[r²SCAN] Ir₂CrTi₃ in No. 65: Ti 3d partial density of states at the Fermi level per eV per Ti atom = 0.22, Cr 3d partial density of states at the Fermi level per eV per Cr atom = 0.39, Ir 5d partial density of states at the Fermi level per eV per Ir atom = 0.092
[r²SCAN] Ca2PdGa6 in P-3m1: Ca 3d partial density of states at the Fermi level per eV per Ca atom = 0.37, Pd 4d partial density of states at the Fermi level per eV per Pd atom = 0.29, Ga 4s partial density of states at the Fermi level per eV per Ga atom = 0.076, Ga 4p partial density of states at the Fermi level per eV per Ga atom = 0.33
[r²SCAN] ZnCo₆La₁₂ in No. 204: La 5d partial density of states at the Fermi level per eV per La atom = 0.71, La 4f partial density of states at the Fermi level per eV per La atom = 0.078, Co 3d partial density of states at the Fermi level per eV per Co atom = 0.66, Zn 3d partial density of states at the Fermi level per eV per Zn atom = 0.004
[r2SCAN+rVV10] Eu5Bi3 in P63/mcm: Eu 5d partial density of states at the Fermi level per eV per Eu atom = 0.13, Eu 4f partial density of states at the Fermi level per eV per Eu atom = 0.29, Bi 6s partial density of states at the Fermi level per eV per Bi atom = 0.002, Bi 6p partial density of states at the Fermi level per eV per Bi atom = 0.043